Computed values

Q: What does DFT (LDA) give for tetragonal CrPdPt2 (P4/mmm)?
A: The excess enthalpy over a mechanical mixture of Pm-3m CrPt3 and Pm-3m CrPd3 is -15.05 meV/atom.